Computed values

crystal, system, method, remark, result
adsorbate-free CoSi2(111) cut to expose an intact Si-Co-Si sandwich layer, "Cl atom (bonded to Al) of intact adsorbed AlCl3, coverage 0.91 × 10¹⁴ cm⁻²", r²SCAN+rVV10, -, d(Cl–Al) 2.11 angstrom; vertical distance above the highest heavy atom of the adsorbate-free surface 3.3 angstrom
Ir(111) slab with a p(2×2) array of O adatoms in threefold fcc positions (¼ monolayer), "Cl atom (in AlCl2; bonded to Al, and to Ir of the surface) of reacted AlMeCl2 (split into AlCl2 (on Ir and O) and CH3 (on O)), coverage 0.98 × 10¹⁴ cm⁻²", r²SCAN+rVV10, other products may be lower, d(Cl–Al) 2.25 angstrom; interatomic distance of the Cl-Ir bond (adsorbate to substrate) 2.46 angstrom; vertical distance above the highest heavy atom of the adsorbate-free surface 1.3 angstrom
clean Rh(111) surface, "Cl atom (in AlCl2; bonded to Al) of the adsorbed product of the step AlCl3 → AlCl2* + Cl*, coverage 1.01 × 10¹⁴ cm⁻²", r²SCAN+rVV10, the product may have lower forms, d(Cl–Al) 2.10 angstrom; vertical distance above the highest heavy atom of the adsorbate-free surface 3.7 angstrom
clean Mo(110) surface, "Cl atom (bonded to Al, and to Mo of the surface) of intact adsorbed AlCl3, coverage 0.89 × 10¹⁴ cm⁻²", r²SCAN+rVV10, "at best metastable, as a reacted form is lower", d(Cl–Al) 2.28 angstrom; interatomic distance of the Cl-Mo bond (adsorbate to substrate) 2.56 angstrom; vertical distance above the highest heavy atom of the adsorbate-free surface 2.7 angstrom
F-covered AlN(0001) (3 F per 4 topmost Al), "Cl atom (bonded to Al of the surface) of reacted AlMe2Cl (split into C2H6Al (on Al and F) and Cl (on Al)), coverage 1.00 × 10¹⁴ cm⁻²", r²SCAN+rVV10, the slab has an unscreened polarization field; other products may be lower, interatomic distance of the Cl-Al bond (adsorbate to substrate) 2.14 angstrom; vertical distance above the highest heavy atom of the adsorbate-free surface 0.4 angstrom
"β-Si3N4(0001) (6.0 NH2/nm², 6.0 NH/nm²)", "Cl atom (in AlCl2H5HfN3; bonded to Al) of the adsorbed product of the step Hf-N-H* + AlCl3 → Hf-N-AlCl2* + HCl (earlier: HfCl4 binds at N-H and loses Cl as HCl, then NH3 replaces the grafted group's Cl with NH2, releasing HCl (three times)), coverage 0.67 × 10¹⁴ cm⁻²", r²SCAN+rVV10, the product may have lower forms, d(Cl–Al) 2.13 angstrom; vertical distance above the highest heavy atom of the adsorbate-free surface 4.7 angstrom
bare NiAl (110) substrate, "Cl atom (bonded to Al and Ni of the surface) of reacted SiMe2Cl2 (split into C2H6ClSi (on Al and Ni) and Cl (on Al and Ni)), coverage 1.08 × 10¹⁴ cm⁻²", r²SCAN+rVV10, other products may be lower, interatomic distance of the Cl-Al bond (adsorbate to substrate) 2.31 angstrom; interatomic distance of the Cl-Ni bond (adsorbate to substrate) 2.38 angstrom; vertical distance above the highest heavy atom of the adsorbate-free surface 1.9 angstrom
bare RuAl(110), "Cl atom (bonded to Al and 2 Ru of the surface; one of 2 alike) of reacted InCl3 (split into ClIn (on Ru) and 2 × Cl (on Al and Ru)), coverage 1.00 per nm²", r²SCAN+rVV10, other products may be lower, interatomic distance of the Cl-Al bond (adsorbate to substrate) 2.46 angstrom; shortest Cl–Ru_surf bond distance 2.49 angstrom; maximum bond length r_max(Cl–Ru_surf) 2.51 angstrom; vertical distance above the highest heavy atom of the adsorbate-free surface 2.0 angstrom
amorphous HfO2 surface at a coverage of 6.7 OH per nm², "Cl atom (bonded to Al; accepting an H bond from O) of intact adsorbed AlMe2Cl, coverage 0.84 × 10¹⁴ cm⁻²", r²SCAN+rVV10, "one small patch, and a learned potential made the glass", d(Cl–Al) 2.26 angstrom; hydrogen-bond distance to the H of the donor O–H group 2.15 angstrom; vertical distance above the highest heavy atom of the adsorbate-free surface 0.5 angstrom
amorphous Al2O3 surface at a coverage of 7.2 OH per nm², "Cl atom (bonded to Al of the surface) of reacted HCl (split into Cl (on Al) and H (on O)), coverage 0.90 × 10¹⁴ cm⁻²", r²SCAN+rVV10, "one small patch, and a learned potential made the glass; the surface is metastable, as it has a lower form; other products may be lower", interatomic distance of the Cl-Al bond (adsorbate to substrate) 2.15 angstrom; vertical distance above the highest heavy atom of the adsorbate-free surface 0.4 angstrom
gaseous dichloro(methyl)aluminium (AlMeCl2), "Cl atom (bonded to Al; one of 2 alike), isolated molecule", r²SCAN+rVV10, -, d(Cl–Al) 2.09 angstrom
Si(100)-(2×1) with one NH2 and one H coadsorbed on each dimer in a non-alternating arrangement along the row, "Cl atom (bonded to Al; accepting an H bond from N) of intact adsorbed AlMe2Cl, coverage 0.85 × 10¹⁴ cm⁻²", r²SCAN+rVV10, -, d(Cl–Al) 2.19 angstrom; hydrogen-bond distance to the H of the donor N–H group 2.43 angstrom; vertical distance above the highest heavy atom of the adsorbate-free surface 1.2 angstrom